Simulation summary

formula, theory, remark, result
CoMg on a-HfO2, r2SCAN, a learned potential made the glass, electrode work function (WF) after interface cleavage 3.428 eV; work of adhesion W_ad for rigid separation 1.927 J/m^2
Pm-3n Nb3Ge(110) on Pnma GdGaO3(100), r²SCAN+rVV10, this method failed a lab check: work of separation, interface separation energy 2.98 J/m^2